Calculated properties

## SrO2, (100) film, about 10 Å thick, with Se for the outermost O
PBEsol results
average nearest-neighbour interatomic distance: 1.954 Å
distance between the outermost atomic planes: 10.08 Å
dNN between a substituted site and the rest of the film: 1.934 Å

## CaBi2O4 (R-3m), sheet, 1 layer
rev-vdW-DF2 results
average nearest-neighbour interatomic distance: 2.165 Å
distance between the outermost atomic planes: 6.024 Å
unit-cell parameter a: 3.940 Å

## BaAsF (001) surface (Cmcm), 6.5 Å thin film
r²SCAN results
average nearest-neighbour interatomic distance: 2.489 Å
slab thickness between the outermost nuclei: 4.381 Å
min. internuclear distance: 2.320 Å

## La-Rh-Ga compound LaRhGa, (10-10)-oriented film, approximately 12 Å thick, indexed in the ordered unit cell, with Y on the outermost La sites
PBEsol results
average nearest-neighbour interatomic distance: 2.686 Å
distance between the outermost atomic planes: 10.62 Å
dNN between a substituted site and the rest of the film: 2.709 Å